Calculated properties

rhombohedral Ga5N2As2Sb (R3m, no. 160) by GGA-PBEsol -> elastic stiffness coefficient c44 33.24 GPa, Poisson's ratio (Voigt–Reuss–Hill average) 0.334, polycrystalline P-wave velocity 4.562 km/s, vt (polycrystal) 2.278 km/s, Debye temperature from elastic wave velocities 286.0 K